crystal	space group	case	theory	remark	result
rhombohedral ordered In₀.₅Ga₀.₅Bi	R3m, No. 160	Se_Bi (next to 3 Ga and 1 In), dopant: Se, 12.5%	PBE+D3(BJ)	-	DOS within ~0.4 eV of EF 0.195 states/eV per atom
orthorhombic WRuO₄	Cmmm, No. 65	F_O (next to 2 Ru and 1 W), -2% (010) epitaxial strain ({110} in tetragonal indexing), dopant fraction 1/16	DFT-PBEsol	-	DOS within ~0.4 eV of EF 0.447 states/eV per atom
monoclinic ordered NbAs₀.₂₅P₀.₇₅	C2, No. 5	Vac_P[0] (site 1 of 2), supercell size: 32 atoms	DFT-PBE	-	DOS within ~0.4 eV of EF 0.409 states/eV per atom
rhombohedral Ti₂NbTa₂C₅	R3m, No. 160	B_C (next to 3 Nb and 3 Ta), dopant: B, 20%	WC	-	DOS within ~0.4 eV of EF 0.304 states/eV per atom
TiRuO4	P-421m	-	r2SCAN+SOC	-	DOS within ~0.4 eV of EF 0.479 states/eV per atom
rhombohedral PtTe	R3̄m, No. 166	Pt_Te[0], supercell size: 28 atoms	DFT-PBEsol	-	DOS within ~0.4 eV of EF 0.484 states/eV per atom
BaPtSb	P-6m2	-	DFT-r2SCAN	doubtful	DOS within ~0.4 eV of EF 0.531 states/eV per atom
hcp Ru	P63/mmc	neutral Ru vacancy, 36-atom cell	DFT-PBEsol	-	DOS within ~0.4 eV of EF 0.834 states/eV per atom
B11 ZrAg	P4/nmm, No. 129	Au_Ag, 1/16 substitution	r2SCAN+SOC	-	DOS within ~0.4 eV of EF 0.520 states/eV per atom
orthorhombic LaRhGe₃	Fmm2, No. 42	Ge_Rh[0], (110) biaxial strain ε = +1.2% (indexed on the ordered crystal's axes), 25 atoms per cell	DFT-PBEsol	-	DOS within ~0.4 eV of EF 0.352 states/eV per atom
trigonal Ti₃Se₂Te₄	P3m1, No. 156	-	optB88-vdW	-	DOS within ~0.4 eV of EF 0.445 states/eV per atom
Th4Al7Zn	Cmm2	close pair	DFT-r2SCAN	-	DOS within ~0.4 eV of EF 0.770 states/eV per atom; energy of the pair relative to the two isolated defects -0.002 eV
theta-CuGa₂	-	Vac_Cu[0], supercell size: 24 atoms	DFT-r2SCAN	-	DOS within ~0.4 eV of EF 0.278 states/eV per atom
trigonal TaSiC₂	P3m1, No. 156	-	DFT-PBE	-	DOS within ~0.4 eV of EF 0.355 states/eV per atom
tetragonal Zr₂CN	P4/mmm, No. 123	-	AM05	-	DOS within ~0.4 eV of EF 0.240 states/eV per atom
Pt2NiCu9	P4/mmm	-	DFT-PBE	doubtful	DOS within ~0.4 eV of EF 0.456 states/eV per atom
trigonal Au₂CuSn₃	P3̄1m, No. 162	Ga_Au (site 1 of 3), dopant: Ga, 25%	DFT-PBE	-	DOS within ~0.4 eV of EF 0.407 states/eV per atom
TiVSi4	P2/c	neutral V vacancy, 24-atom cell	WC	-	DOS within ~0.4 eV of EF 0.378 states/eV per atom
hexagonal MoN	P6₃/mmc, No. 194	S_N, 1/16 substitution	WC	-	DOS within ~0.4 eV of EF 0.446 states/eV per atom
rhombohedral AuCd	R3̄m, No. 166	Cd_Au[0], supercell size: 32 atoms	WC	-	DOS within ~0.4 eV of EF 0.278 states/eV per atom
inverse perovskite Sc₃InN	-	-	optB88-vdW	-	DOS within ~0.4 eV of EF 0.460 states/eV per atom
Ti3PtSi4	Pm	Al substituting for Si (site 2 of 4), 12.5% Al	DFT-PBEsol	-	DOS within ~0.4 eV of EF 0.578 states/eV per atom
1T-PtTe₂	-	I_Te, 1/18 substitution	rSCAN	-	DOS within ~0.4 eV of EF 0.368 states/eV per atom
tetragonal ThCr₄Al₈	I4/mmm, No. 139	-	DFT-PBEsol	-	DOS within ~0.4 eV of EF 0.784 states/eV per atom; spin polarization P close to the Fermi level -4.30 %; maximum site-projected spin moment 0.352 μ_B